| Crystal | Space group | Case | Method | Result | observed |
|---|---|---|---|---|---|
| ordered Ge0.5Si1.5C3 | R3m | - | rev-vdW-DF2 | lattice parameter along the a axis 2.816 Å; unit-cell edge length c 44.41 Å; ρ 3.740 g cm⁻³; mean distance to the closest neighbouring atom 1.744 Å; shortest Si–neighbor distance in the first coordination shell 1.819 Å; longest Si bond length in the first coordination shell 2.386 Å | - |
| WHfO5 | Pmn2_1 | 16 GPa | r2SCAN | lattice parameter along the a axis 3.745 Å; lattice constant b 3.814 Å; unit-cell edge length c 12.90 Å; ρ 7.975 g cm⁻³; mean distance to the closest neighbouring atom 1.863 Å; shortest W–neighbor distance in the first coordination shell 1.755 Å | - |
| ZrHfGeSiO8 | I-4 | -1.6% uniaxial deformation along [001] | PBEsol | lattice parameter along the a axis 4.806 Å; unit-cell edge length c 10.28 Å; ρ 6.971 g cm⁻³; mean distance to the closest neighbouring atom 1.786 Å; shortest Zr–neighbor distance in the first coordination shell 2.112 Å; longest Zr bond length in the first coordination shell 2.268 Å | - |
| Ru2CuP2I2 | F-43m | +1% uniaxial deformation along [111] | PBE | lattice parameter along the a axis 10.64 Å; ρ 6.406 g cm⁻³; mean distance to the closest neighbouring atom 2.373 Å; shortest P–neighbor distance in the first coordination shell 2.311 Å | - |
| ordered Sn2.5Ge0.5C2 | R3m | 5 GPa | PBEsol | lattice parameter along the a axis 3.571 Å; unit-cell edge length c 46.55 Å; ρ 6.923 g cm⁻³; mean distance to the closest neighbouring atom 2.202 Å; shortest Sn–neighbor distance in the first coordination shell 2.155 Å; longest Sn bond length in the first coordination shell 2.177 Å | - |
| KLi2BN2 | I4/mmm | +1.5% biaxial strain in the (110) plane | LDA | lattice parameter along the a axis 3.847 Å; unit-cell edge length c 9.128 Å; ρ 2.257 g cm⁻³; mean distance to the closest neighbouring atom 1.832 Å; shortest N–neighbor distance in the first coordination shell 1.339 Å; longest N bond length in the first coordination shell 1.339 Å | - |
| MnBr2 | C2/m | (001)-plane biaxial strain: +1.6% | r²SCAN+rVV10 | lattice parameter along the a axis 6.746 Å; lattice constant b 3.894 Å; unit-cell edge length c 6.587 Å; ρ 4.388 g cm⁻³; mean distance to the closest neighbouring atom 2.693 Å; shortest Br–neighbor distance in the first coordination shell 2.693 Å | unstrained MnBr2 (P-3m1): density 4.385 g/cm³ (298 K, specific gravity 25/4 C) |
| MoTi2HfN4 | P3m1 | 3 GPa | PBE | lattice parameter along the a axis 2.962 Å; unit-cell edge length c 10.70 Å; ρ 8.705 g cm⁻³; mean distance to the closest neighbouring atom 2.144 Å; shortest N–neighbor distance in the first coordination shell 2.107 Å; longest N bond length in the first coordination shell 2.287 Å | - |
| TaV4WC6 | P-6 | +0.8% biaxial strain in the (0001) plane | r2SCAN | lattice parameter along the a axis 5.050 Å; unit-cell edge length c 5.432 Å; ρ 8.867 g cm⁻³; mean distance to the closest neighbouring atom 2.147 Å; shortest W–neighbor distance in the first coordination shell 2.146 Å; longest W bond length in the first coordination shell 2.146 Å | - |
| MnPt2Fe | Pmmm | -2% uniaxial deformation along [010] | PBEsol | lattice parameter along the a axis 2.747 Å; lattice constant b 3.590 Å; unit-cell edge length c 5.486 Å; ρ 15.38 g cm⁻³; mean distance to the closest neighbouring atom 2.640 Å; shortest Pt–neighbor distance in the first coordination shell 2.636 Å | - |
| pyrochlore AgTaO3 | Fd-3m | - | r2SCAN | lattice parameter along the a axis 10.42 Å; ρ 7.916 g cm⁻³; mean distance to the closest neighbouring atom 2.107 Å; shortest O–neighbor distance in the first coordination shell 1.973 Å; longest O bond length in the first coordination shell 1.973 Å | AgTaO3 (perovskite type): density 9.244 g/cm³ (X-ray cell volume) |
| Ni4Fe3Mn | I4/mmm | +1% uniaxial deformation along [001] | PBE | lattice parameter along the a axis 5.055 Å; unit-cell edge length c 7.181 Å; ρ 8.277 g cm⁻³; mean distance to the closest neighbouring atom 2.527 Å; shortest Mn–neighbor distance in the first coordination shell 2.527 Å; longest Mn bond length in the first coordination shell 2.533 Å | - |
| ordered NaCl0.8Br0.2 | R-3m | - | PBEsol | lattice parameter along the a axis 4.013 Å; unit-cell edge length c 49.17 Å; ρ 2.445 g cm⁻³; mean distance to the closest neighbouring atom 2.828 Å; shortest Br–neighbor distance in the first coordination shell 2.922 Å; longest Br bond length in the first coordination shell 2.922 Å | - |
| Zr2HfSe6 | C2/m | +1.6% uniaxial deformation along [100] | PBE+D3(BJ) | lattice parameter along the a axis 19.67 Å; lattice constant b 3.728 Å; unit-cell edge length c 6.033 Å; ρ 6.266 g cm⁻³; mean distance to the closest neighbouring atom 2.679 Å; shortest Hf–neighbor distance in the first coordination shell 2.669 Å | - |
| Zn5Cd5S2Te8 | Cm | (100)-plane biaxial strain: +2% | PBEsol | lattice parameter along the a axis 35.11 Å; lattice constant b 4.427 Å; unit-cell edge length c 7.677 Å; ρ 5.507 g cm⁻³; mean distance to the closest neighbouring atom 2.616 Å; shortest Cd–neighbor distance in the first coordination shell 2.514 Å | - |
| ZnCd2MgSe4 | Cm | - | r2SCAN | lattice parameter along the a axis 14.03 Å; lattice constant b 4.213 Å; unit-cell edge length c 7.314 Å; ρ 4.917 g cm⁻³; mean distance to the closest neighbouring atom 2.535 Å; angle β between the conventional lattice vectors a and c 99.91 deg | - |
| ordered GeS0.5Se0.5 | - | two-dimensional crystal | PBE | lattice parameter along the a axis 3.825 Å; mean distance to the closest neighbouring atom 2.468 Å; separation of the outermost nuclei along the surface normal 2.493 Å | - |
| In4PO4I | C2/m | - | r2SCAN | lattice parameter along the a axis 12.94 Å; lattice constant b 3.710 Å; unit-cell edge length c 8.257 Å; ρ 5.978 g cm⁻³; mean distance to the closest neighbouring atom 2.258 Å; angle β between the conventional lattice vectors a and c 107.3 deg | - |
| Ir3Ni3Cd8 | C2/m | - | PBE | lattice parameter along the a axis 9.458 Å; lattice constant b 4.341 Å; unit-cell edge length c 12.80 Å; ρ 11.01 g cm⁻³; mean distance to the closest neighbouring atom 2.669 Å; angle β between the conventional lattice vectors a and c 108.5 deg | - |
| Mn4Fe4CO | Pmmm | - | PBEsol | lattice parameter along the a axis 3.756 Å; lattice constant b 3.798 Å; unit-cell edge length c 7.539 Å; ρ 7.275 g cm⁻³; mean distance to the closest neighbouring atom 2.031 Å | - |
| WGa3Al3O12 | R3 | 6 GPa | PBEsol | lattice parameter along the a axis 8.672 Å; unit-cell edge length c 8.116 Å; ρ 6.276 g cm⁻³; mean distance to the closest neighbouring atom 1.875 Å; shortest Al–neighbor distance in the first coordination shell 1.835 Å; longest Al bond length in the first coordination shell 2.011 Å | - |
| Ni4CoSi10 | I4/m | - | r2SCAN | lattice parameter along the a axis 8.453 Å; unit-cell edge length c 5.358 Å; ρ 4.984 g cm⁻³; mean distance to the closest neighbouring atom 2.306 Å; shortest Si–neighbor distance in the first coordination shell 2.303 Å; longest Si bond length in the first coordination shell 2.325 Å | - |
| Sn2LaKO6 | P4/mmm | 10 GPa | r2SCAN | lattice parameter along the a axis 3.982 Å; unit-cell edge length c 8.036 Å; ρ 6.666 g cm⁻³; mean distance to the closest neighbouring atom 2.147 Å; shortest K–neighbor distance in the first coordination shell 2.815 Å; longest K bond length in the first coordination shell 3.001 Å | - |
| PbCdTe2 | R-3m | - | r2SCAN | lattice parameter along the a axis 4.460 Å; unit-cell edge length c 21.85 Å; ρ 7.607 g cm⁻³; mean distance to the closest neighbouring atom 3.111 Å; shortest Te–neighbor distance in the first coordination shell 3.065 Å; longest Te bond length in the first coordination shell 3.248 Å | - |